Crystal, Space group, Case, Theory, Remark, Formation enthalpy [eV/atom], lab value
tetragonal MgSc2TiO, P4/mmm, -, RPA@r²SCAN, -, -1.18, -
cubic HfAuNi4, F-43m, -, DFT-HSE06, doubtful: it includes the strain energy of another functional's geometry, -0.37, -
cubic Na9AsTe3, Pm-3m, -, DFT-PBEsol, -, -0.72, -
tetragonal HfWN, P4/nmm, -, PET-OMat-S (machine-learned potential), -, -1.13, -
orthorhombic Co3Ga2Ge, Cmmm, ferromagnetic, BEEF-vdW, doubtful: it includes the strain energy of another functional's geometry, -0.16, -
La3Ni2N3P2, I4/mmm, -, MS-PBEl, doubtful: it includes the strain energy of another functional's geometry, -1.18, -
CuSbF6, P-31c, -, rev-vdW-DF2, -, -2.07, -
orthorhombic Co5PdGe3, Amm2, -, DFT-PBEsol, -, -0.15, -
orthorhombic Ba3Sr3Zn2CdIn3, Imm2, -, PET-OMAD-S (machine-learned potential), -, -0.30, -
hexagonal BaGe5, P6/mmm, -, DFT-HSE06, -, -0.12, -
tetragonal Pt12Ni2Ru, I4/m, -, DFT-PBEsol, -, -0.01, -
orthorhombic ScSiGe, Cmcm, -, MS1, doubtful: it includes the strain energy of another functional's geometry, -0.35, -
Ca3ScNSb2, Immm, -, DFT-PBEsol, -, -1.24, -
monoclinic SnHg2Zn3Te6, C2, -, DFT-PBEsol, -, -0.15, -
Rb2Al2Se3S, Pm, -, DFT (LDA), -, -1.17, -
Rb2NaP, P63/mmc, -, DFT (LDA), -, -0.31, -
trigonal ZnB2C8N8, P-3m1, -, rev-vdW-DF2, -, 0.19, -
cubic ScO2, Fm-3m, -, vdW-DF2, -, -2.98, -
hexagonal LaNi, P6_3/mmc, -, DFT-HSE06, -, -0.26, "LaNi (CrB type, Cmcm): formation enthalpy = -49.6 kJ/mol"
Ru5Ir2Si2Ge2, P3m1, -, DFT-PBEsol, -, -0.13, -
tetragonal TiMo2Al2, P4/mbm, -, SevenNet-l3i5 (machine-learned potential), doubtful: it relaxed to a cell whose proportions differ from the given one's by over 8%, -0.11, -
TlCdCrCl6, P312, -, DFT-HSE06, doubtful: it includes the strain energy of another functional's geometry, -1.27, -
hexagonal Hf2ZrMo3N6, P-62m, -, DFT (LDA), -, -1.34, -
Ti4Pt5Pd, P4/mmm, -, DFT-PBEsol, -, -0.80, -
W2Pd2AgAu, Imma, -, DFT-PBEsol, -, -0.05, -
monoclinic Ag2Al2GeO6, C2/m, -, DFT-PBEsol, -, -1.84, -
BaSr2CaTe4, P2/m, -, MACE-MPA-0 (machine-learned potential), -, -1.73, -
tetragonal V2MnIr9, P4/mmm, -, SevenNet-0 (machine-learned potential), not the ground state, -0.35, -
rhombohedral BaCu2Ga, R-3m, -, DFT-HSE06, doubtful: it includes the strain energy of another functional's geometry, -0.25, -
trigonal HfZr3Ti3Ga, P3m1, -, DFT-PBEsol, -, -0.08, -
cubic WPd3, Pm-3m, -, RPA@PBEsol, doubtful: it includes the strain energy of another functional's geometry, 0.15, -
hexagonal Mg3Y3RhAgAu, P-6, -, DFT (LDA), doubtful: it includes the strain energy of another functional's geometry, -0.55, -